Computed values

With HSE06 ΔSCF on r²SCAN geometries, we obtain for a Ga atom (neighbours O at 1.83, 1.86 and 1.87 Å; H at 1.58 Å; nearest metal Ga at 2.93 Å; 1.58 Å from the defect) at an O vacancy holding two H (charge 0; as two H on metals; the missing O was bonded to 3 Ga; nearest metals Ga at 1.9 Å, Ga at 2.0 Å, Ga at 2.1 Å, Ga at 3.7 Å and Ga at 3.9 Å) in amorphous In-Ga oxide (In:Ga = 1:5) (remark: not checked against measurements; a learned potential made the glass) a core-level Ga 2p binding-energy shift (relative to its element's mean in the defect-free film) of 0.17 eV.

With r²SCAN ΔSCF, we obtain for a Ga atom (neighbours O at 1.79, 1.82 and 1.84 Å; H at 1.63 Å; nearest metal In at 3.06 Å; 1.63 Å from the defect) at interstitial H (charge -1; as H on metal; nearest metals Ga at 1.6 Å, In at 1.9 Å, Ga at 2.9 Å, Ga at 3.3 Å and In at 3.6 Å) in non-crystalline In-Ga oxide of metal composition In:Ga = 1:2 (remark: not checked against measurements; a learned potential made the glass; usually not the lowest form at this charge; without the cell's charged background, about 0.2 eV higher per unit of positive charge) a core-level Ga 2p binding-energy shift (relative to its element's mean in the defect-free film) of -0.57 eV.

With HSE06 ΔSCF on r²SCAN geometries, we obtain for an O interstitial complexed with Ga-site Ti (O$_{i}$–Ti$_{Ga}$) in beta-gallium sesquioxide (charge +1, on the Ga site with 6 O at 1.94 to 2.07 Å and the O site with 3 Ga at 1.84 to 1.94 Å, atom: Ga with 5 O at 1.81 to 2.08 Å, 2.1 Å from the defect) (remark: such values missed their lab check, which had only other elements) a core-level Ga 2p binding-energy shift (relative to the same site in the perfect crystal) of 0.86 eV and a core-level Ga 2p binding-energy shift (relative to the mean over Ga's sites in the perfect crystal) of 0.90 eV.

With r²SCAN ΔSCF, we obtain for a Ga atom (neighbours O at 1.90, 1.93, 2.00 and 2.08 Å; H at 1.63 Å; nearest metal Ga at 2.85 Å; 1.63 Å from the defect) at interstitial H (charge -1; as H on metal; nearest metals Ga at 1.6 Å, Ga at 1.6 Å, Ga at 2.9 Å, Ga at 3.0 Å and Ga at 3.3 Å) in amorphous Ga-Zn oxide (Ga:Zn = 5:1) (remark: not checked against measurements; a learned potential made the glass; usually not the lowest form at this charge; without the cell's charged background, about 0.2 eV higher per unit of positive charge) a core-level Ga 2p binding-energy shift (relative to its element's mean in the defect-free film) of -0.02 eV.

Calculations on the nearest metal to an H on metal at interstitial H (charge -1) in amorphous In-Ga-Zn-O (In:Ga:Zn = 2:1:3) with HSE06 ΔSCF on r²SCAN geometries (remark: not checked against measurements; a learned potential made the glass; without the cell's charged background, about 0.2 eV higher per unit of positive charge; some sites include a lasting rearrangement of the glass; most sites probably have a lower form) yield a core-level Ga 2p binding-energy shift (relative to its element's mean in the defect-free film, mean over 5 sites where that is Ga) of -0.21 eV, a core-level Ga 2p binding-energy shift (relative to its element's mean in the defect-free film, lowest of 5 sites where that is Ga) of -0.45 eV, a core-level Ga 2p binding-energy shift (relative to its element's mean in the defect-free film, highest of 5 sites where that is Ga) of 0.29 eV, a core-level In 3d binding-energy shift (relative to its element's mean in the defect-free film, mean over 6 sites where that is In) of -0.16 eV, a core-level In 3d binding-energy shift (relative to its element's mean in the defect-free film, lowest of 6 sites where that is In) of -0.35 eV and a core-level In 3d binding-energy shift (relative to its element's mean in the defect-free film, highest of 6 sites where that is In) of 0.01 eV.

With r²SCAN ΔSCF, we obtain for the P vacancy complexed with P-site Te (V$_{P}$–Te$_{P}$) in cubic gallium monophosphide (charge +2, atom: Ga with 2 P at 2.41 Å, 1 Ga at 2.80 Å and 1 Te at 2.82 Å, 1.8 Å from the defect) (remark: such values missed their lab check, which had only other elements; one k-point can split like atoms by about 0.3 eV) a core-level Ga 2p binding-energy shift (relative to the perfect crystal) of 0.51 eV, an initial-state part of the Ga 2p shift (relative to the perfect crystal) of 0.61 eV and a final-state (screening) part of the Ga 2p shift (relative to the perfect crystal) of -0.10 eV.

Calculations on a Ga atom (with a share of the trapped electrons; neighbours O at 1.85 and 1.87 Å; H at 1.68 Å; nearest metal In at 2.62 Å; 1.59 Å from the defect) at an O vacancy with one H 2.7 Å away (charge -1; as H on metal; the missing O was bonded to 1 In, 1 Ga and 1 Zn; the metals nearest to the vacant site are In at 1.3 Å, Ga at 1.6 Å, Zn at 2.7 Å, In at 3.1 Å and Ga at 3.4 Å) in amorphous InGaZnO4 (cooled at 270 K/ps) with r²SCAN ΔSCF (remark: not checked against measurements; a learned potential made the glass; metals trap two of the electrons, and in HSE06 such forms are almost never as stable as charge +1; without the cell's charged background, about 0.2 eV higher per unit of positive charge) yield a core-level Ga 2p binding-energy shift (relative to its element's mean in the defect-free film) of -0.25 eV.

With LAK ΔSCF on r²SCAN geometries, we obtain for a Ga atom (with a share of the trapped electrons; neighbours O at 1.86, 1.87 and 1.89 Å; nearest metal Ga at 2.62 Å; 1.69 Å from the defect) at an O vacancy (charge 0; the missing O was bonded to 3 Ga and 1 Zn; nearest metals Ga at 1.6 Å, Ga at 1.7 Å, Ga at 2.1 Å, Zn at 2.4 Å and Ga at 3.1 Å) in non-crystalline Ga-Zn oxide of metal composition Ga:Zn = 1:2 (remark: not checked against measurements; a learned potential made the glass) a core-level Ga 2p binding-energy shift (relative to its element's mean in the defect-free film) of -0.27 eV.

Calculations on O-site N complexed with Hf-site Ga (N$_{O}$–Ga$_{Hf}$) in hafnium zirconate (Pc, monoclinic) (polar orthorhombic phase, Hf and Zr in alternate (001) planes, charge +2, on the O site with 2 Hf at 2.12 to 2.24 Å and 2 Zr at 2.15 to 2.26 Å, atom: Ga with 4 O at 1.85 to 2.02 Å and 1 N at 1.96 Å, part of the defect) with PBEsol ΔSCF on r²SCAN geometries (remark: such values missed their lab check, which had only other elements) yield a core-level Ga 2p binding-energy shift (relative to Ga on Hf's site at charge -1) of 0.31 eV.

With LAK ΔSCF on r²SCAN geometries, we obtain for a Ga atom (neighbours O at 1.80, 1.80 and 1.81 Å; H at 1.67 Å; nearest metal Ga at 3.05 Å; 1.67 Å from the defect) at an O vacancy holding two H (charge 0; as two H on metals; the missing O was bonded to 2 Ga and 1 Zn; nearest metals Ga at 1.8 Å, Ga at 1.9 Å, Zn at 2.5 Å, Ga at 2.6 Å and Zn at 3.2 Å) in amorphous In-Ga-Zn-O (In:Ga:Zn = 1:3:6) (remark: not checked against measurements; a learned potential made the glass) a core-level Ga 2p binding-energy shift (relative to its element's mean in the defect-free film) of 0.08 eV.

Calculations on a Ga atom (neighbours O at 1.89, 1.93, 1.98, 1.99 and 2.00 Å; nearest metal Ga at 2.86 Å; 2.42 Å from the defect) at interstitial H (charge +1; as a hydroxyl; nearest metals Ga at 2.4 Å, In at 2.8 Å, Ga at 2.8 Å, Ga at 3.0 Å and In at 3.1 Å) in amorphous In-Ga-Zn-O (In:Ga:Zn = 1:4:1) with r²SCAN ΔSCF (remark: not checked against measurements; a learned potential made the glass; without the cell's charged background, about 0.2 eV higher per unit of positive charge) yield a core-level Ga 2p binding-energy shift (relative to its element's mean in the defect-free film) of 0.20 eV.

Calculations on interstitial H complexed with As-site Se (H$_{i}$–Se$_{As}$) in zinc-blende gallium monoarsenide (F$\bar{4}$3m, cubic) (charge 0, atom: Ga with 1 H at 1.62 Å and 3 As at 2.42 Å, 1.6 Å from the defect) with r²SCAN ΔSCF (remark: such values missed their lab check, which had only other elements; one k-point can split like atoms by about 0.3 eV) yield a core-level Ga 2p binding-energy shift (relative to the perfect crystal) of -0.45 eV, an initial-state part of the Ga 2p shift (relative to the perfect crystal) of -0.43 eV and a final-state (screening) part of the Ga 2p shift (relative to the perfect crystal) of -0.02 eV.

Calculations on a Ga atom (bonded to 3 N at 1.95 to 2.00 Å; 1.9 Å from the defect's centre; 6.3 Å into the GaN from the interface at the Ga face (0001) of GaN) at an N vacancy (charge 0; spin moment 1 μB; 6.2 Å into the GaN from the interface at the N face (000-1) of GaN) in a stack of pseudomorphic Al$_{0.25}$Ga$_{0.75}$N layer on a GaN(0001) substrate with PBEsol ΔSCF on HSE06 geometries (remark: atoms' shifts narrowly missed their lab check; one small model of the interface; the alloy is an ordered stand-in; the mean of any spin-split line) yield a core-level Ga 2p binding-energy shift (relative to the mean line inside the GaN without the defect) of -0.23 eV.

Calculations on a Ga atom (neighbours O at 1.83, 1.84 and 1.88 Å; H at 1.62 Å; nearest metal Ga at 3.02 Å; 1.62 Å from the defect) at an O vacancy holding one H (charge +1; as H on metal; the missing O was bonded to 1 In and 2 Ga; nearest metals Ga at 1.8 Å, In at 1.9 Å, Ga at 2.8 Å, Ga at 3.3 Å and Ga at 3.4 Å) in amorphous In-Ga-Zn-O (In:Ga:Zn = 2:3:1) with r²SCAN ΔSCF (remark: not checked against measurements; a learned potential made the glass; without the cell's charged background, about 0.2 eV higher per unit of positive charge) yield a core-level Ga 2p binding-energy shift (relative to its element's mean in the defect-free film) of 0.37 eV.

Calculations on a Ga atom (with a share of the trapped electrons; neighbours O at 1.83, 1.89 and 1.90 Å; nearest metal Ga at 2.47 Å; 1.27 Å from the defect) at an O vacancy with one H 3.5 Å away (charge -1; as H on metal; the missing O was bonded to 2 Ga and 1 Zn; the metals nearest to the vacant site are Ga at 1.3 Å, Ga at 1.8 Å, Zn at 2.1 Å, Ga at 3.2 Å and Ga at 3.5 Å) in amorphous Ga-Zn oxide (Ga:Zn = 2:1) with r²SCAN ΔSCF (remark: not checked against measurements; a learned potential made the glass; metals trap two of the electrons; without the cell's charged background, about 0.2 eV higher per unit of positive charge) yield a core-level Ga 2p binding-energy shift (relative to its element's mean in the defect-free film) of -0.93 eV.

With HSE06 ΔSCF on r²SCAN geometries, we obtain for a Ga atom (with a share of the trapped electrons; neighbours O at 1.91, 1.92 and 1.95 Å; nearest metal In at 2.67 Å; 1.71 Å from the defect) at an O vacancy with one H 3.5 Å away (charge -1; as H on metal; the missing O was bonded to 1 In and 2 Ga; the metals nearest to the vacant site are In at 1.5 Å, Ga at 1.7 Å, In at 2.6 Å, Ga at 2.9 Å and Ga at 3.2 Å) in amorphous In-Ga-Zn oxide (In:Ga:Zn = 1:2:1) (remark: not checked against measurements; a learned potential made the glass; metals trap two of the electrons, and in HSE06 such forms are almost never as stable as charge +1; without the cell's charged background, about 0.2 eV higher per unit of positive charge) a core-level Ga 2p binding-energy shift (relative to its element's mean in the defect-free film) of -0.79 eV.